Relaxed structures from a DFT study of an O vacancy near the interface of amorphous Al2O3 on monolayer WSe2

They can include metastable forms and reference structures, such as a clean host or a free molecule. Learned potentials proposed many of the starting structures, and made any amorphous part.

A periodic cell (Al64H8O99Se32W16), relaxed in r2SCAN+rVV10:
219
Lattice="13.1978 0 0 0 11.4296 0 0 0 19.3007" pbc="T T T"
Se 5.434 3.498 1.429
Se 0.479 0.626 1.61
Se 3.769 0.697 1.629
Se 7.087 0.703 1.642
Se 10.386 0.665 1.649
Se 2.146 3.475 1.631
Se 0.467 6.348 1.601
Se 3.814 6.336 1.604
Se 7.036 6.346 1.627
Se 2.125 9.204 1.567
Se 8.723 9.237 1.581
Se 12.019 9.218 1.603
Se 5.425 9.258 1.565
Se 8.689 3.494 1.666
Se 11.999 3.555 1.665
Se 10.36 6.381 1.687
W 3.796 8.295 3.236
W 7.056 8.316 3.247
W 0.444 2.528 3.286
W 6.919 2.646 3.304
W 10.398 2.574 3.316
W 3.933 2.651 3.284
W 5.415 5.237 3.27
W 2.128 5.413 3.255
W 8.697 5.415 3.303
W 12.036 5.43 3.32
W 0.483 8.252 3.257
W 10.358 8.3 3.287
W 2.099 11.093 3.257
W 5.423 11.131 3.265
W 8.738 11.099 3.288
W 12.057 11.108 3.282
Se 0.506 0.635 4.934
Se 10.394 0.647 4.919
Se 3.761 0.666 4.916
Se 7.065 0.665 4.937
Se 2.14 3.501 4.918
Se 0.507 6.359 4.946
Se 3.792 6.361 4.899
Se 7.022 6.384 4.914
Se 2.145 9.19 4.915
Se 5.409 9.235 4.925
Se 8.689 9.201 4.945
Se 12.04 9.205 4.941
Se 8.692 3.507 4.965
Se 12.045 3.527 4.991
Se 10.356 6.39 4.954
Se 5.411 3.487 5.173
H 1.398 8.244 7.062
H 1.875 11.023 7.14
Al 10.558 0.484 7.398
H 9.45 6.238 7.424
O 12.283 0.629 7.739
Al 5.288 3.285 7.683
H 7.521 8.561 7.693
O 9.778 10.305 7.697
O 1.368 2.225 7.897
O 1.313 7.701 7.866
O 1.592 10.565 7.941
O 9.407 5.46 7.987
O 7.022 9.352 7.957
O 9.142 1.178 8.081
O 6.82 6.044 8.118
O 4.26 7.456 8.073
O 4.303 1.906 8.276
O 4.3 4.629 8.259
O 12.004 6.123 8.275
O 12.224 9.101 8.281
O 6.746 0.539 8.433
O 6.909 3.351 8.386
O 11.7 3.358 8.4
Al 8.137 10.915 8.363
Al 12.937 2.213 8.473
Al 12.859 7.501 8.639
Al 5.371 8.842 8.559
Al 13.068 10.661 8.694
Al 7.895 4.896 8.835
Al 10.933 4.852 8.799
O 4.377 10.271 8.8
Al 5.328 6.172 8.88
Al 2.705 7.35 8.87
Al 5.132 0.48 9.023
Al 2.625 1.931 8.981
Al 8.155 2.24 9.031
Al 10.683 9.617 9.048
O 9.2 3.661 9.517
Al 2.558 10.248 9.523
O 2.2 5.846 9.639
Al 3.406 4.565 9.807
O 11.585 10.934 9.85
O 5.805 7.799 9.915
O 9.978 8.3 9.89
O 2.833 0.501 10.015
O 0.844 10.12 10.117
O 8.583 10.52 10.076
O 0.02 1.741 10.231
O 2.871 8.511 10.212
O 2.539 3.137 10.333
O 0.069 7.436 10.423
O 4.846 5.365 10.492
O 10.664 5.516 10.628
O 5.187 0.911 10.727
O 7.903 1.654 10.667
O 7.591 5.064 10.686
Al 0.963 5.975 10.97
Al 12.034 0.715 11.141
Al 8.733 9.028 11.108
Al 9.234 4.415 11.197
O 0.109 4.458 11.244
Al 10.809 7.295 11.262
Al 0.012 9.307 11.437
Al 8.777 0.272 11.462
Al 0.967 2.747 11.518
Al 5.816 7.995 11.602
Al 3.591 0.716 11.676
O 10.369 0.991 11.695
Al 6.45 1.63 11.662
Al 6.082 4.911 11.691
O 9.153 7.504 11.93
O 11.555 8.858 11.868
O 7.025 9.159 11.936
Al 2.777 8.044 11.963
Al 11.756 4.755 12.144
O 10.473 3.531 12.156
O 6.398 3.266 12.337
O 2.152 6.331 12.27
O 3.729 10.516 12.337
O 12.698 10.892 12.337
O 1.866 1.145 12.496
O 9.232 10.145 12.482
O 6.467 6.545 12.561
O 4.398 7.855 12.625
O 1.334 8.862 12.582
O 7.267 0.385 12.687
O 12.621 1.93 12.669
O 11.716 6.492 12.66
O 4.27 1.961 12.842
O 1.873 3.586 13.004
O 4.619 4.906 13.078
O 8.776 5.208 13.125
Al 8.158 6.84 13.12
Al 10.95 10.07 13.143
Al 10.691 2.003 13.21
Al 0.378 0.598 13.509
Al 7.432 9.845 13.566
O 8.779 2.35 13.686
Al 2.739 5.164 13.661
Al 5.283 3.221 13.835
O 12.278 4.347 13.803
Al 5.052 6.572 13.806
Al 2.793 2.026 13.905
Al 3.997 10.439 14.035
O 10.866 0.162 14.109
Al 8.364 3.959 14.236
Al 7.74 1.097 14.309
Al 0.565 3.648 14.315
Al 11.843 7.173 14.279
O 7.912 8.141 14.289
Al 1.246 9.085 14.317
O 11.008 8.782 14.459
O 5.649 10.049 14.574
O 0.569 10.663 14.736
O 1.05 1.986 14.843
O 6.688 4.324 14.753
O 3.558 6.355 14.77
O 2.951 9.185 14.841
O 8.061 10.885 14.841
O 3.371 0.509 14.853
O 6.226 1.846 14.897
O 3.737 3.306 14.912
O 11.029 2.427 14.973
O 1.471 5.024 14.963
O 0.246 7.755 14.95
Al 11.326 4.148 15.317
O 11.103 6.01 15.438
O 5.876 7.004 15.411
Al 10.741 0.782 15.773
O 9.384 4.214 15.781
Al 7.609 7.752 16.03
O 8.905 1.328 16.216
O 12.867 3.734 16.225
Al 10.635 9.095 16.199
Al 4.397 6.528 16.3
Al 5.825 10.242 16.358
Al 6.629 4.804 16.456
Al 3.301 0.584 16.62
O 12.366 0.697 16.551
Al 9.679 6.066 16.616
O 9.464 7.84 16.551
Al 0.292 10.721 16.57
Al 8.293 10.963 16.588
Al 6.135 1.844 16.674
Al 0.477 2.026 16.688
Al 3.672 3.538 16.666
Al 0.962 4.928 16.655
O 7.82 6.066 16.719
Al 3.105 9.064 16.655
O 10.013 10.646 16.671
Al 0.27 7.932 16.785
O 7.22 9.293 16.816
O 4.866 4.884 16.904
O 12.235 9.202 16.929
Al 8.964 2.894 16.996
O 1.424 9.296 16.993
O 4.156 10.471 16.962
O 6.662 0.235 17.076
O 1.614 0.601 17.082
O 4.396 1.952 17.122
O 7.178 3.223 17.207
O 2.029 3.605 17.217
O 3.817 7.701 17.346
O 0.588 6.397 17.428
O 10.38 5.372 18.038
O 10.298 2.791 18.092
O 12.998 2.292 18.418
H 12.007 2.392 18.397
H 10.475 3.73 18.35
H 10.532 5.911 18.823
H 0.167 2.965 19.01

A periodic cell (Al64H8O99Se32W16), relaxed in r2SCAN+rVV10:
219
Lattice="13.1978 0 0 0 11.4296 0 0 0 19.3007" pbc="T T T"
Se 3.907 6.506 1.548
Se 5.56 9.39 1.545
Se 0.623 0.803 1.612
Se 3.907 0.816 1.571
Se 7.22 0.826 1.579
Se 10.516 0.829 1.612
Se 2.251 3.665 1.582
Se 5.563 3.662 1.579
Se 8.857 3.685 1.615
Se 0.593 6.526 1.59
Se 7.221 6.516 1.565
Se 10.507 6.554 1.626
Se 2.25 9.383 1.562
Se 8.869 9.396 1.572
Se 12.154 9.399 1.588
Se 12.141 3.709 1.655
W 3.907 2.72 3.248
W 2.263 5.572 3.239
W 5.559 5.575 3.233
W 0.608 8.432 3.244
W 3.912 8.414 3.204
W 7.204 8.431 3.216
W 2.276 11.284 3.247
W 5.561 11.292 3.23
W 0.62 2.724 3.273
W 7.208 2.722 3.263
W 10.498 2.73 3.287
W 8.855 5.587 3.271
W 12.155 5.602 3.292
W 10.508 8.453 3.265
W 8.855 11.292 3.255
W 12.169 11.293 3.27
Se 0.636 0.813 4.915
Se 3.922 0.812 4.914
Se 7.198 0.808 4.918
Se 10.503 0.81 4.932
Se 2.271 3.68 4.929
Se 5.552 3.68 4.918
Se 8.841 3.681 4.949
Se 0.626 6.53 4.922
Se 3.913 6.524 4.893
Se 7.191 6.545 4.907
Se 10.499 6.557 4.943
Se 2.285 9.358 4.885
Se 5.542 9.373 4.872
Se 8.83 9.376 4.898
Se 12.169 9.391 4.928
Se 12.164 3.681 4.952
H 1.44 8.242 7.153
H 1.759 11.23 7.154
H 9.554 6.259 7.447
O 12.388 0.626 7.682
H 7.476 8.614 7.657
O 6.993 9.452 7.759
O 9.75 10.31 7.753
O 1.533 10.572 7.826
O 1.44 2.24 7.917
O 9.471 5.44 7.94
Al 10.668 0.449 8.042
O 1.354 7.717 7.962
O 6.895 6.149 8.126
O 4.26 7.602 8.087
O 9.139 1.17 8.227
O 12.057 6.032 8.342
O 12.176 9.014 8.329
O 6.697 0.551 8.401
O 11.681 3.259 8.359
O 7.037 3.408 8.355
Al 8.084 10.931 8.371
O 4.324 2.019 8.468
Al 13.006 2.207 8.455
O 4.378 4.824 8.519
Al 5.363 9.016 8.49
O 4.28 10.394 8.63
Al 13.039 10.604 8.601
Al 12.894 7.427 8.7
Al 10.936 4.765 8.834
Al 7.946 4.96 8.806
Al 5.368 3.404 8.9
Al 5.386 6.373 8.854
Al 5.108 0.505 9.018
Al 2.76 7.412 9.001
Al 10.602 9.475 9.042
Al 2.642 2.079 9.098
Al 8.21 2.312 9.115
Al 2.492 10.349 9.39
O 9.293 3.695 9.532
O 11.394 11.053 9.644
O 2.254 5.943 9.8
O 6 8.079 9.802
O 9.817 8.216 9.875
O 2.739 0.544 10.049
O 0.761 10.124 10.041
O 8.409 10.47 10.1
O 13.182 1.756 10.231
Al 3.544 4.741 10.171
O 2.931 8.73 10.203
O 2.449 3.272 10.422
O 0.093 7.459 10.466
O 10.644 5.505 10.647
O 4.89 6.043 10.625
O 7.816 1.693 10.704
O 7.573 5.025 10.651
O 5.141 0.678 10.775
Al 11.996 0.722 11.148
Al 0.982 6.009 11.099
Al 8.537 8.935 11.103
Al 9.223 4.428 11.22
O 0.046 4.479 11.252
Al 10.714 7.258 11.276
Al 0.001 9.22 11.383
Al 8.646 0.224 11.473
Al 0.899 2.838 11.495
Al 5.945 4.721 11.506
Al 5.749 7.655 11.471
Al 3.533 0.632 11.697
O 10.293 0.905 11.672
Al 6.3 1.65 11.664
O 11.481 8.855 11.737
O 9.084 7.431 11.956
Al 3.023 8.703 11.994
O 6.91 8.914 12.021
O 10.449 3.464 12.136
Al 11.714 4.725 12.171
O 12.665 10.834 12.249
O 2.033 6.175 12.443
O 3.644 10.374 12.412
O 1.339 8.86 12.546
O 9.109 10.056 12.475
O 7.147 0.351 12.644
O 1.889 0.973 12.58
O 6.555 3.246 12.576
O 6.426 6.338 12.617
O 4.392 7.811 12.635
O 12.576 1.849 12.657
O 11.67 6.473 12.662
O 4.294 1.876 12.838
O 4.502 4.757 13.006
O 1.787 3.445 13.062
O 8.735 5.08 13.091
Al 8.088 6.722 13.132
Al 10.849 9.983 13.088
Al 10.621 1.933 13.211
Al 0.338 0.495 13.482
Al 7.37 9.637 13.604
O 8.747 2.204 13.728
Al 2.635 5.099 13.693
Al 7.921 3.743 13.826
O 12.215 4.28 13.826
Al 5.002 6.466 13.784
Al 2.732 1.944 13.923
Al 5.182 3.192 13.891
O 10.817 0.06 14.064
Al 3.97 10.379 14.149
Al 7.627 0.963 14.253
Al 11.814 7.071 14.296
O 7.902 8.002 14.342
Al 1.202 8.967 14.288
Al 0.482 3.545 14.368
O 10.979 8.688 14.403
O 5.598 9.95 14.64
O 0.511 10.542 14.716
O 6.548 4.283 14.818
O 3.566 6.195 14.812
O 7.984 10.784 14.822
O 3.348 0.448 14.896
O 6.187 1.775 14.921
O 0.964 1.864 14.871
O 0.229 7.644 14.943
O 2.899 9.1 14.852
O 10.994 2.314 14.978
O 3.672 3.195 14.958
O 1.415 4.905 15.027
Al 11.221 4.06 15.328
O 5.855 6.934 15.441
O 11.119 5.948 15.485
Al 10.666 0.648 15.735
O 9.431 4.175 15.916
Al 7.578 7.621 16.081
O 12.81 3.611 16.246
Al 10.578 8.954 16.15
O 8.911 1.2 16.29
Al 4.402 6.422 16.326
Al 5.78 10.126 16.423
O 12.272 0.53 16.544
Al 6.63 4.692 16.524
O 9.427 7.705 16.547
Al 0.219 10.575 16.546
O 9.958 10.496 16.613
Al 8.252 10.865 16.573
Al 3.236 0.509 16.666
Al 6.101 1.748 16.695
Al 0.32 1.863 16.668
Al 3.637 3.472 16.715
Al 0.902 4.814 16.703
Al 9.67 5.925 16.672
Al 3.047 8.953 16.669
Al 0.207 7.806 16.77
O 7.192 9.189 16.846
O 7.783 5.963 16.856
O 12.175 9.072 16.897
Al 8.967 2.807 16.97
O 4.859 4.787 16.975
O 1.364 9.168 17.013
O 4.088 10.374 16.99
O 6.617 0.133 17.096
O 1.532 0.495 17.094
O 4.355 1.865 17.167
O 7.164 3.101 17.235
O 2.031 3.604 17.335
O 3.761 7.59 17.358
O 0.407 6.268 17.469
O 10.491 5.415 18.147
O 10.229 2.78 18.181
H 11.819 2.321 18.346
H 11.384 5.762 18.255
O 12.821 2.164 18.403
H 10.421 3.736 18.372
H 13.188 2.888 18.93

A periodic cell (Al64H8O99Se32W16, charge +2), relaxed in r2SCAN+rVV10:
219
Lattice="13.1978 0 0 0 11.4296 0 0 0 19.3007" pbc="T T T"
Se 3.861 6.255 1.648
Se 2.195 9.128 1.628
Se 5.5 9.144 1.644
Se 12.083 9.143 1.643
Se 0.549 0.566 1.654
Se 3.857 0.578 1.66
Se 7.154 0.587 1.692
Se 10.438 0.588 1.685
Se 2.201 3.412 1.666
Se 5.504 3.414 1.742
Se 8.772 3.424 1.719
Se 12.062 3.454 1.732
Se 0.53 6.262 1.652
Se 7.141 6.262 1.677
Se 10.429 6.287 1.702
Se 8.794 9.147 1.656
W 0.551 2.473 3.339
W 2.197 5.325 3.318
W 0.538 8.176 3.297
W 3.849 8.168 3.295
W 7.142 8.184 3.317
W 10.443 8.199 3.331
W 2.203 11.038 3.3
W 5.496 11.041 3.333
W 8.794 11.037 3.347
W 12.107 11.043 3.323
W 3.822 2.457 3.366
W 7.16 2.46 3.404
W 10.432 2.484 3.374
W 5.491 5.345 3.37
W 8.786 5.332 3.37
W 12.091 5.348 3.362
Se 2.199 9.12 4.939
Se 3.831 0.534 5.002
Se 7.146 0.528 5.027
Se 0.569 0.558 4.969
Se 10.461 0.562 5
Se 2.176 3.44 5.011
Se 12.106 3.432 5.025
Se 0.554 6.284 4.99
Se 3.819 6.294 4.995
Se 7.145 6.31 5.016
Se 10.447 6.311 5.015
Se 5.476 9.122 4.977
Se 8.785 9.121 4.987
Se 12.107 9.139 4.982
Se 5.471 3.417 5.06
Se 8.806 3.438 5.062
H 1.369 8.287 7.108
H 1.944 10.951 7.126
H 9.481 6.302 7.486
O 12.424 0.658 7.684
Al 5.29 3.318 7.692
O 9.768 10.325 7.741
H 7.513 8.554 7.791
O 1.415 2.338 7.871
O 1.294 7.674 7.858
O 1.625 10.492 7.912
Al 10.687 0.48 7.994
O 9.403 5.48 7.978
O 7.005 9.365 7.964
O 6.808 6.089 8.115
O 4.243 7.487 8.087
O 9.148 1.196 8.176
O 4.304 1.93 8.217
O 4.301 4.655 8.238
O 6.924 3.392 8.324
O 12.004 6.067 8.328
O 12.213 9.072 8.336
O 6.729 0.57 8.385
Al 12.994 2.257 8.449
O 11.641 3.284 8.406
Al 8.12 10.937 8.368
Al 5.356 8.872 8.58
Al 13.099 10.649 8.616
Al 12.861 7.454 8.663
Al 10.889 4.802 8.828
Al 7.889 4.949 8.839
O 4.365 10.3 8.804
Al 5.324 6.216 8.899
Al 2.687 7.376 8.887
Al 5.127 0.503 8.996
Al 2.639 1.974 8.973
Al 8.14 2.289 9.047
Al 10.64 9.53 9.039
O 9.192 3.705 9.521
Al 2.543 10.269 9.541
O 2.195 5.865 9.647
O 11.414 11.106 9.638
Al 3.401 4.589 9.8
O 5.788 7.823 9.932
O 9.852 8.262 9.86
O 2.796 0.531 9.988
O 0.782 10.172 10.091
O 8.502 10.544 10.094
O 0.028 1.768 10.204
O 2.839 8.546 10.223
O 2.553 3.158 10.336
O 0.11 7.46 10.427
O 4.835 5.386 10.485
O 10.625 5.529 10.642
O 5.138 0.985 10.685
O 7.853 1.712 10.67
O 7.561 5.087 10.681
Al 0.962 5.982 10.989
Al 12.009 0.778 11.113
Al 8.667 9.056 11.122
Al 9.195 4.442 11.231
O 0.09 4.471 11.233
Al 10.738 7.302 11.253
Al 0.001 9.283 11.402
Al 8.717 0.306 11.457
Al 0.955 2.769 11.519
Al 6.387 1.684 11.649
Al 5.786 8.02 11.623
Al 3.559 0.76 11.659
O 10.332 1.009 11.66
Al 6.058 4.946 11.705
O 11.492 8.916 11.713
O 9.123 7.546 11.966
Al 2.756 8.058 11.977
O 6.984 9.187 11.962
Al 11.734 4.778 12.137
O 10.447 3.547 12.164
O 2.14 6.351 12.288
O 3.709 10.559 12.318
O 12.649 10.905 12.269
O 6.377 3.306 12.352
O 1.835 1.178 12.478
O 9.189 10.183 12.484
O 12.586 1.941 12.628
O 11.721 6.538 12.624
O 6.446 6.572 12.576
O 4.373 7.881 12.646
O 1.306 8.889 12.57
O 7.194 0.422 12.653
O 4.248 1.996 12.834
O 1.852 3.616 13.01
O 4.6 4.94 13.087
O 8.75 5.223 13.119
Al 8.133 6.862 13.148
Al 10.926 10.109 13.081
Al 10.662 2.011 13.204
Al 0.336 0.613 13.475
Al 7.396 9.858 13.596
O 8.748 2.36 13.712
Al 2.731 5.187 13.685
Al 5.252 3.265 13.843
O 12.264 4.376 13.793
Al 5.042 6.598 13.833
Al 2.765 2.056 13.899
Al 3.977 10.476 14.02
O 10.86 0.194 14.072
Al 7.64 1.13 14.244
Al 0.55 3.689 14.322
Al 8.351 3.98 14.254
Al 11.849 7.184 14.255
O 7.879 8.17 14.308
Al 1.228 9.111 14.307
O 11.024 8.805 14.381
O 5.626 10.078 14.575
O 0.533 10.686 14.705
O 3.345 0.543 14.841
O 1.006 2.01 14.827
O 6.68 4.366 14.768
O 3.553 6.377 14.799
O 2.93 9.22 14.827
O 8.019 10.962 14.833
O 6.177 1.894 14.899
O 3.699 3.349 14.915
O 0.246 7.767 14.937
O 11.013 2.448 14.962
O 1.445 5.068 14.974
Al 11.304 4.169 15.305
O 11.095 6.037 15.41
O 5.881 7.008 15.451
Al 10.7 0.793 15.749
O 9.377 4.244 15.795
Al 7.608 7.78 16.058
Al 10.623 9.116 16.122
O 12.853 3.75 16.224
O 8.949 1.351 16.323
Al 4.387 6.551 16.331
Al 5.807 10.282 16.36
O 12.316 0.696 16.54
Al 6.63 4.851 16.469
O 9.458 7.87 16.498
Al 0.255 10.73 16.544
Al 3.269 0.62 16.607
Al 0.389 2.012 16.648
Al 9.702 6.109 16.625
Al 3.084 9.093 16.64
O 9.99 10.644 16.604
Al 8.281 11.018 16.581
Al 6.108 1.888 16.679
Al 3.656 3.589 16.676
Al 0.935 4.967 16.665
O 7.842 6.091 16.785
Al 0.236 7.955 16.763
O 7.207 9.335 16.817
O 4.87 4.913 16.933
O 12.209 9.228 16.884
Al 8.96 2.934 17.031
O 1.398 9.312 16.98
O 4.129 10.505 16.957
O 6.64 0.28 17.075
O 1.573 0.632 17.06
O 4.364 1.99 17.127
O 7.164 3.256 17.22
O 2.049 3.739 17.285
O 0.403 6.402 17.44
O 3.769 7.725 17.357
O 10.544 5.557 18.052
H 11.452 5.878 18.142
O 10.26 2.972 18.174
O 12.966 2.306 18.409
H 11.983 2.482 18.408
H 10.46 3.924 18.365
H 0.197 2.985 18.948

A periodic cell (Al64H8O99Se32W16, charge +1, net moment 1 μB), relaxed in r2SCAN+rVV10:
219
Lattice="13.1978 0 0 0 11.4296 0 0 0 19.3007" pbc="T T T"
Se 0.513 0.623 1.636
Se 3.815 0.663 1.642
Se 2.172 3.479 1.64
Se 5.473 3.476 1.595
Se 0.493 6.336 1.623
Se 3.834 6.325 1.618
Se 7.091 6.333 1.649
Se 2.159 9.195 1.595
Se 5.463 9.227 1.603
Se 8.761 9.226 1.625
Se 12.046 9.215 1.626
Se 7.12 0.666 1.667
Se 10.409 0.654 1.661
Se 8.735 3.492 1.691
Se 12.029 3.527 1.707
Se 10.39 6.364 1.674
W 0.511 2.53 3.312
W 10.405 2.543 3.348
W 3.865 2.58 3.323
W 5.449 5.324 3.312
W 2.161 5.4 3.282
W 8.748 5.406 3.333
W 12.053 5.424 3.335
W 0.509 8.245 3.274
W 3.822 8.256 3.262
W 7.1 8.279 3.281
W 10.4 8.271 3.308
W 2.155 11.092 3.277
W 5.46 11.111 3.3
W 8.771 11.109 3.323
W 12.071 11.113 3.307
W 7.058 2.571 3.354
Se 0.54 0.625 4.948
Se 3.801 6.355 4.945
Se 2.172 9.178 4.924
Se 5.442 9.202 4.949
Se 3.8 0.627 4.962
Se 7.103 0.622 4.987
Se 10.427 0.632 4.99
Se 2.157 3.508 4.967
Se 8.752 3.506 5.015
Se 12.073 3.505 4.997
Se 0.524 6.351 4.96
Se 7.085 6.373 4.961
Se 10.4 6.379 4.986
Se 8.739 9.193 4.963
Se 12.071 9.205 4.959
Se 5.442 3.475 5.098
H 1.397 8.17 7.044
H 1.97 10.9 7.11
H 9.477 6.229 7.43
O 12.441 0.643 7.69
Al 5.294 3.295 7.679
H 7.521 8.571 7.719
O 9.782 10.31 7.739
O 1.433 2.333 7.895
O 1.312 7.654 7.865
O 1.647 10.496 7.925
Al 10.698 0.469 7.958
O 9.413 5.442 7.979
O 7.016 9.367 7.961
O 6.827 6.072 8.13
O 4.259 7.469 8.095
O 9.163 1.177 8.196
O 4.317 1.913 8.267
O 4.313 4.638 8.259
O 12.017 6.048 8.342
O 12.23 9.055 8.333
O 6.758 0.573 8.427
O 11.656 3.263 8.421
O 6.917 3.374 8.367
Al 8.139 10.925 8.372
Al 13.01 2.24 8.455
Al 5.374 8.853 8.579
Al 13.117 10.631 8.611
Al 12.876 7.437 8.658
Al 10.9 4.78 8.825
Al 7.897 4.916 8.842
O 4.386 10.285 8.82
Al 5.335 6.187 8.896
Al 2.704 7.356 8.89
Al 5.146 0.49 9.021
Al 2.653 1.953 8.994
Al 10.659 9.519 9.033
Al 8.126 2.252 9.058
O 9.197 3.674 9.53
Al 2.559 10.253 9.541
O 11.433 11.085 9.64
O 2.212 5.848 9.661
Al 3.417 4.569 9.813
O 5.806 7.81 9.936
O 9.88 8.254 9.87
O 2.808 0.509 10.014
O 0.795 10.154 10.093
O 8.514 10.526 10.101
O 0.042 1.752 10.216
O 2.851 8.529 10.228
O 2.565 3.142 10.359
O 0.122 7.446 10.428
O 4.848 5.376 10.501
O 10.637 5.51 10.648
O 5.16 0.939 10.719
O 7.87 1.692 10.698
O 7.577 5.067 10.695
Al 0.975 5.968 10.992
Al 12.022 0.753 11.11
Al 8.682 9.037 11.123
Al 9.209 4.413 11.226
O 0.104 4.458 11.243
Al 10.753 7.285 11.256
Al 0.016 9.266 11.404
Al 8.736 0.284 11.467
Al 0.972 2.754 11.525
Al 5.801 7.996 11.625
Al 3.573 0.731 11.678
O 10.35 0.986 11.67
Al 6.406 1.653 11.677
Al 6.073 4.923 11.71
O 11.513 8.893 11.735
O 9.134 7.526 11.966
Al 2.77 8.046 11.982
O 6.997 9.164 11.969
Al 11.745 4.762 12.141
O 10.461 3.528 12.167
O 2.149 6.338 12.296
O 3.715 10.53 12.34
O 12.664 10.888 12.275
O 6.385 3.283 12.364
O 1.849 1.157 12.495
O 9.207 10.16 12.488
O 12.6 1.925 12.641
O 6.459 6.549 12.584
O 11.729 6.52 12.631
O 1.319 8.872 12.577
O 7.219 0.393 12.684
O 4.387 7.859 12.65
O 4.26 1.97 12.852
O 1.863 3.597 13.019
O 4.608 4.917 13.097
O 8.767 5.207 13.133
Al 10.94 10.089 13.089
Al 10.678 1.995 13.205
Al 8.146 6.843 13.15
Al 0.349 0.596 13.483
Al 7.406 9.844 13.598
O 8.761 2.344 13.707
Al 2.738 5.17 13.688
O 12.273 4.36 13.799
Al 5.052 6.576 13.837
Al 2.776 2.034 13.914
Al 5.265 3.241 13.855
Al 3.987 10.453 14.039
O 10.872 0.172 14.082
Al 7.68 1.107 14.282
Al 0.557 3.668 14.328
Al 8.357 3.961 14.256
Al 11.854 7.169 14.261
O 7.891 8.149 14.313
Al 1.237 9.094 14.313
O 11.029 8.789 14.395
O 5.636 10.055 14.589
O 0.545 10.669 14.713
O 1.023 1.994 14.839
O 6.687 4.344 14.775
O 3.561 6.359 14.801
O 2.939 9.197 14.839
O 8.038 10.921 14.847
O 3.356 0.52 14.859
O 6.199 1.868 14.912
O 3.715 3.323 14.927
O 0.252 7.752 14.943
O 11.022 2.431 14.964
O 1.456 5.048 14.979
Al 11.311 4.152 15.311
O 11.1 6.02 15.414
O 5.888 6.987 15.456
Al 10.718 0.779 15.755
O 9.383 4.222 15.797
Al 7.618 7.758 16.062
Al 10.632 9.103 16.137
O 12.857 3.736 16.224
O 8.936 1.333 16.287
Al 4.394 6.529 16.334
Al 5.818 10.256 16.375
O 12.335 0.69 16.543
Al 6.635 4.828 16.478
O 9.469 7.852 16.512
Al 3.282 0.596 16.626
Al 9.709 6.088 16.632
O 10.005 10.636 16.625
Al 0.268 10.719 16.554
Al 8.291 10.987 16.595
Al 6.12 1.862 16.692
Al 0.422 2.01 16.67
Al 3.664 3.559 16.686
Al 0.941 4.942 16.668
Al 3.092 9.071 16.654
O 7.851 6.07 16.781
Al 0.246 7.939 16.771
O 7.218 9.308 16.828
O 4.872 4.89 16.935
O 12.22 9.213 16.891
Al 8.962 2.908 17.025
O 1.407 9.295 16.985
O 4.141 10.48 16.968
O 6.652 0.253 17.084
O 1.587 0.609 17.073
O 4.378 1.965 17.136
O 7.173 3.234 17.223
O 2.038 3.678 17.263
O 0.431 6.385 17.438
O 3.778 7.702 17.361
O 10.537 5.498 18.047
O 10.272 2.908 18.152
H 11.422 5.851 18.205
O 12.972 2.295 18.414
H 11.986 2.443 18.414
H 10.469 3.853 18.371
H 0.184 2.943 19.005
